Calculated properties

Compound & Symmetry & System & Method & Remark & Result \\
\hline
α-cristobalite SiO2(101) surface with 4.9 single silanol groups per nm² & - & gain peak (mostly the O-H stretch of hydrogen-bonded OH bonded to Si) in the infrared difference spectrum (after less before, reacting groups only, field normal to the surface, 20 cm-1 line width) of the step Hf-O-H* + SiH3(NiPr2) → Hf-O-SiH3* + HNiPr2 (earlier: HfCl4 binds at O-H and loses Cl as HCl, then H2O replaces the grafted group's Cl with OH, releasing HCl (three times)), 1.6 nm² cell & r²SCAN+rVV10 & such values missed their lab check in r2SCAN+rVV10; the product may have lower forms & band position (harmonic approximation) 3403 cm⁻¹ \\
amorphous InGaZnO4 & - & Ga atom (neighbours O at 1.83, 1.87, 1.88 and 1.92 Å; nearest metal Zn at 2.89 Å; 2.22 Å from the defect) at an O vacancy (charge +2; the missing O was bonded to 2 In and 2 Ga; nearest metals Ga at 2.2 Å, In at 2.3 Å, Ga at 2.3 Å, In at 2.7 Å and Zn at 3.0 Å) & LAK on r²SCAN geometries & such values missed their lab check; a learned potential made the glass; includes a lasting rearrangement of the glass & nuclear quadrupole coupling constant C_Q of ⁷¹Ga 56.5 MHz; EFG asymmetry parameter η 0.13 \\
(2×2)-O/Ru(0001) (0.25 ML, hcp hollow) & - & Si atom (in SiH; bonded to H, and to O and 2 Ru of the surface) of reacted SiH3 (split into SiH2 (on O and Ru) and H (on Ru)), coverage 0.99 per nm² & r²SCAN ΔSCF on r²SCAN+rVV10 geometries & not checked against measurements; other products may be lower & Si 2p3/2 CLS relative to Si coordinated to 4 H in an isolated SiH4 molecule, with the pre-adsorption surface work function added -2.16 eV; initial-state Si 2p3/2 CLS vs Si bonded to 4 H in SiH4(g), after adding Φ of the adsorbate-free surface 1.27 eV; core-hole relaxation component of the silicon 2p3/2 binding energy shift relative to Si bonded to 4 H in an isolated SiH4 molecule, vacuum-aligned by adding the work function of the adsorbate-free slab -3.43 eV \\
Si & Fd-3m, no. 227 & ordered substitutional alloy with Sb occupying 1/16 of the Si sites, neutral Si15Sb cell of symmetry F-43m, in tension along [111], other stresses relaxed & DFT (r2SCAN) & - & transverse strain along [1-10] at 1% tensile strain -0.2 %; transverse strain along [1-10] at 2.5% tensile strain -0.6 %; transverse strain along [1-10] at 5% tensile strain -1.1 %; transverse strain along [1-10] at 7.5% tensile strain -1.4 %; transverse strain along [1-10] at 10% tensile strain -1.6 %; transverse strain along [1-10] at 12.5% tensile strain -1.8 % \\